DFT results

At the r²SCAN+U level, a ZnNi$_4$O$_5$(31-2) slab in C2/m (outermost layer ZnNi$_4$O$_5$, subsurface ZnNi$_4$O$_5$) shows an out-of-plane displacement of outer oxygen atoms (positive away from the slab centre) of -0.01 Å, an out-of-plane displacement of outer nickel atoms (positive away from the slab centre) of -0.04 Å and an out-of-plane displacement of outer zinc atoms (positive away from the slab centre) of -0.02 Å.
According to r²SCAN+rVV10, the (10-10) surface of 1T-NiTe2 in P-3m1 (ending in Te over Ni) has an out-of-plane displacement of outer tellurium atoms (positive away from the slab centre) of -0.14 Å.
At the r²SCAN level, a CaCuSn$_3$(001) slab in Cmmm (outermost layer a half layer of CaSn, subsurface CuSn$_2$) shows an out-of-plane displacement of outer calcium atoms (positive away from the slab centre) of -0.38 Å and an out-of-plane displacement of outer tin atoms (positive away from the slab centre) of 0.10 Å.
At the r²SCAN level, the (001) surface of CaCO3 in P-1 (ending in O over O and CaC) shows an out-of-plane displacement of outer oxygen atoms (positive away from the slab centre) of -0.27 Å.
At the r²SCAN level, an In$_6$S$_7$(101) slab in P2$_1$/m (outermost layer a half layer of In, subsurface S) shows an out-of-plane displacement of outer indium atoms (positive away from the slab centre) of -0.82 Å.
At the r²SCAN level, a BaCuF$_4$(110) slab in Cmc2$_1$ (outermost layer F, subsurface Ba) shows an out-of-plane displacement of outer fluorine atoms (positive away from the slab centre) of -0.49 Å.
According to r²SCAN, the (11-2) surface of Pr(SO4)Cl in P21/c (ending in O over O) has an out-of-plane displacement of outer oxygen atoms (positive away from the slab centre) of -0.33 Å.
According to r²SCAN, an A15 Mo$_3$Ge(100) slab (outermost layer a half layer of Mo, subsurface Mo$_2$Ge) has an out-of-plane displacement of outer molybdenum atoms (positive away from the slab centre) of -0.27 Å.
According to r²SCAN, the (001) surface of Y2OS2 in P21/c (ending in S over S and O) has an out-of-plane displacement of outer sulfur atoms (positive away from the slab centre) of -0.02 Å.
According to r²SCAN, a LaCuSi(10-10) slab in P6$_3$/mmc (outermost layer a half layer of La, subsurface CuSi) has an out-of-plane displacement of outer lanthanum atoms (positive away from the slab centre) of -0.10 Å.
At the r²SCAN level, a MoB$_3$(0001) slab in R-3m (outermost layer a half layer of Mo, subsurface 3 B) shows an out-of-plane displacement of outer molybdenum atoms (positive away from the slab centre) of -0.21 Å.
At the r²SCAN level, the (112) surface of Ti2Ni2Ir2ZnAl in P-4m2 (ending in Ti2Ni2Ir2ZnAl over Ti2Ni2Ir2ZnAl) shows an out-of-plane displacement of outer nickel atoms (positive away from the slab centre) of -0.14 Å, an out-of-plane displacement of outer titanium atoms (positive away from the slab centre) of -0.06 Å, an out-of-plane displacement of outer zinc atoms (positive away from the slab centre) of 0.15 Å and an out-of-plane displacement of outer aluminum atoms (positive away from the slab centre) of 0.09 Å.
At the r²SCAN+rVV10 level, an AgMg$_2$InTe$_4$(001) slab in I-42m (outermost layer a half layer of Mg, subsurface 2 Te) shows an out-of-plane displacement of outer magnesium atoms (positive away from the slab centre) of -2.49 Å.
According to r²SCAN, an Ag$_2$Cr$_2$GeS$_6$(010) slab in C2/m (outermost layer a half layer of GeS$_2$, subsurface AgCr) has an out-of-plane displacement of outer sulfur atoms (positive away from the slab centre) of 0.24 Å and an out-of-plane displacement of outer germanium atoms (positive away from the slab centre) of -0.42 Å.
At the r²SCAN level, a ZrCo$_4$Zn(100) slab in F-43m (outermost layer a half layer of Zn, subsurface 2 Co) shows an out-of-plane displacement of outer zinc atoms (positive away from the slab centre) of -0.27 Å.
At the r²SCAN level, the (102) surface of chalcopyrite AgAlSe2 in I-42d (ending in Se over Ag2Al2Se2) shows an out-of-plane displacement of outer selenium atoms (positive away from the slab centre) of 0.41 Å.
At the r²SCAN level, the (001) surface of Mn3B4 in Immm (ending in Mn over B) shows an out-of-plane displacement of outer manganese atoms (positive away from the slab centre) of 0.03 Å.
According to r²SCAN, a tetragonal ZnP$_2$(001) slab (outermost layer Zn, subsurface P) has an out-of-plane displacement of outer zinc atoms (positive away from the slab centre) of -0.40 Å.
At the r²SCAN level, an Ag$_2$GeSeS$_2$(010) slab in Cmc2$_1$ (outermost layer Ag$_2$Se, subsurface Ge) shows an out-of-plane displacement of outer selenium atoms (positive away from the slab centre) of 0.19 Å and an out-of-plane displacement of outer silver atoms (positive away from the slab centre) of -0.87 Å.
According to r²SCAN+rVV10, a SbTeSe$_3$(110) slab in P2$_1$/m (outermost layer Se, subsurface 2 Se) has an out-of-plane displacement of outer selenium atoms (positive away from the slab centre) of -0.14 Å.
According to r²SCAN, a ScHfCoIr(100) slab in F-43m (outermost layer a half layer of CoIr, subsurface ScHf) has an out-of-plane displacement of outer cobalt atoms (positive away from the slab centre) of -0.32 Å and an out-of-plane displacement of outer iridium atoms (positive away from the slab centre) of -0.31 Å.
At the r²SCAN level, the (010) surface of RuSbAs in Pmn21 (ending in As over Ru) shows an out-of-plane displacement of outer arsenic atoms (positive away from the slab centre) of 0.01 Å.
At the r²SCAN level, a Fe$_8$Al(101) slab in I4/mmm (outermost layer 3 Fe, subsurface Fe$_2$Al) shows an out-of-plane displacement of outer iron atoms (positive away from the slab centre) of -0.14 Å.
At the r²SCAN level, a NiIr(100) slab in C2/m (outermost layer NiIr, subsurface NiIr) shows an out-of-plane displacement of outer iridium atoms (positive away from the slab centre) of -0.07 Å and an out-of-plane displacement of outer nickel atoms (positive away from the slab centre) of -0.02 Å.